First-principles data

Task: estimate the r2SCAN+rVV10 result for the reaction O-H* + Ru(EtCp)2 → O-Ru(EtCp)* + EtCpH (Ru(EtCp)2 = bis(ethylcyclopentadienyl)ruthenium) on non-crystalline Al2O3 with 7.2 surface OH groups per square nanometer (1.11 nm² cell) (remark: one patch of a glass that a learned potential made; the slab has a lower form).
Answer: H-C distance at the transition state (a bond that the reaction forms) 1.12 Å, Ru-O distance at the transition state (a bond that the reaction forms) 3.01 Å, O-H distance at the transition state (a bond that the reaction breaks) 1.93 Å, Ru-C distance at the transition state (a bond that the reaction breaks, shortest of 5) 2.19 Å, Ru-C distance at the transition state (a bond that the reaction breaks, longest of 5) 2.43 Å and lower bound on the transition state's imaginary frequency 122 cm-1

Q: What does scalar-relativistic r2SCAN give for the Ga + Ba system (two neutral atoms in free space) (lowest electronic state found, spin-unrestricted)?
A: The net number of unpaired spins (2.2 Å apart) is 1, the net number of unpaired spins (2.4 Å apart) is 3 and the net number of unpaired spins (2.6 Å apart) is 3.

Task: estimate the r2SCAN-D4//ωB97X-D3(BJ) result for the gas-phase dissociative ionization e⁻ + AlMe2(OPh) → AlMe(OPh) + CH3⁺ + 2 e⁻ (remark: not checked against measurements).
Answer: thermochemical threshold energy at 0 K 13.42 eV

Q: What does ωB97M-V//ωB97X-D3(BJ) give for the gas-phase dissociative ionization e⁻ + AlMe(acac) → AlMe⁺ + acac + 2 e⁻ (acac: acetylacetonato) (remark: not checked against measurements)?
A: The thermochemical threshold energy at 0 K is 11.59 eV.